[PBE] AgCs2F6Rb (#225) (remark: doubtful: the average over energy may be far from the value at the Fermi level itself, and can even change the other way): mean density of states in a window of roughly ±0.4 eV centred on EF = 0.549 states/eV per atom
[PBE] Al2IrPt (#123), neutral iridium-on-aluminum antisite, 32-site supercell: mean density of states in a window of roughly ±0.4 eV centred on EF = 0.278 states/eV per atom
[r²SCAN] BaLi4NaSi2 (#25), substitutional gallium impurity at the lithium site (site 2 of 2), doped with 25% gallium: mean density of states in a window of roughly ±0.4 eV centred on EF = 0.248 states/eV per atom
[PBEsol+D3(BJ)] C3GeSi4 (#215) (remark: doubtful): mean density of states in a window of roughly ±0.4 eV centred on EF = 0.114 states/eV per atom
[r²SCAN] C5Ta4Zr (#166), neutral carbon vacancy defect (site 2 of 3), 40-site supercell: mean density of states in a window of roughly ±0.4 eV centred on EF = 0.304 states/eV per atom
[r²SCAN] AgAsLiSbSn (#25): mean density of states in a window of roughly ±0.4 eV centred on EF = 0.195 states/eV per atom
[GFN1-xTB (tight binding)] CGeSi2 (#156), substitutional arsenic impurity at the carbon site (site 1 of 2), site fraction 1/8: mean density of states in a window of roughly ±0.4 eV centred on EF = 0.111 states/eV per atom
[PBE+D3(BJ)] NbWS4 (P-6m2), Ta substituting for Nb, 1 in 4: mean density of states in a window of roughly ±0.4 eV centred on EF = 0.351 states/eV per atom
[PBEsol] ordered Zr0.5Ti0.5H2 (#12), substitutional hafnium impurity at the zirconium site, site fraction 1/4: mean density of states in a window of roughly ±0.4 eV centred on EF = 0.331 states/eV per atom
[vdW-DF-C09] NbMoB4 (P6/mmm): mean density of states in a window of roughly ±0.4 eV centred on EF = 0.382 states/eV per atom
[LDA] Co5IrMoW (#38): mean density of states in a window of roughly ±0.4 eV centred on EF = 0.982 states/eV per atom, highest spin magnetic moment among all atomic sites = 0.000 μ_B
[GFN1-xTB (tight binding)] ordered Si1.5Ge0.5C (#6): mean density of states in a window of roughly ±0.4 eV centred on EF = 0.065 states/eV per atom, shear modulus (VRH average) = 74.26 GPa, isotropic Young's modulus in the Voigt–Reuss–Hill (VRH) scheme = 187.8 GPa, ω_max(Γ) of the simulation cell = 586.4 1/cm, mixing energy relative to SiGe and SiC in the Pm structure = 68.21 meV per atom